{"formula": "monoclinic TaNb₃AsP₃", "sg": "Cm, monoclinic", "case": "neutral phosphorus vacancy defect (site 3 of 3), 24-atom cell, chemical potentials of the pure elements", "xc": "DFT-PBE", "ΔEf [eV]": 4.3}
{"formula": "trigonal InGa₃N₄", "sg": "P3m1, trigonal", "case": "neutral hydrogen at an interstitial site, 32-atom cell, chemical potentials of the pure elements", "xc": "DFT-PBEsol", "ΔEf [eV]": 1.4}
{"formula": "monoclinic Hg₄ZnTe₅", "sg": "Cm, monoclinic", "case": "neutral tellurium vacancy defect (site 4 of 5), 30-atom cell, chemical potentials of the pure elements", "xc": "PBEsol+D3(BJ)", "remark": "doubtful: it includes the strain energy of another functional's geometry", "ΔEf [eV]": 3.7}
{"formula": "Ga6P2AsSb3", "sg": "Pm", "case": "neutral Ga-on-P antisite (site 1 of 2), 24-atom cell, from the pure elements", "xc": "MACE-MPA-0 (machine-learned potential)", "ΔEf [eV]": 1.2}
{"formula": "rock-salt PbSe", "case": "neutral oxygen at an interstitial site, lead-rich, 32 atoms/cell", "xc": "DFT-PBE", "ΔEf [eV]": -0.3}
{"formula": "cubic LaPtSb", "sg": "F4̄3m, cubic", "case": "neutral lanthanum vacancy defect, 24-atom cell, chemical potentials of the pure elements", "xc": "DFT-PBE", "remark": "doubtful: it includes the strain energy of another functional's geometry", "ΔEf [eV]": 4.8}
{"formula": "orthorhombic HfTiN", "sg": "Cmmm, orthorhombic", "case": "neutral titanium vacancy defect, 24-atom cell, chemical potentials of the pure elements", "xc": "SevenNet-l3i5 (machine-learned potential)", "ΔEf [eV]": 2.5}
{"formula": "monoclinic SbSeI", "sg": "P2₁/c, monoclinic", "case": "neutral iodine-on-selenium antisite, 36-atom cell, chemical potentials of the pure elements", "xc": "SevenNet-l3i5+D3(BJ) (machine-learned potential)", "ΔEf [eV]": 0.0}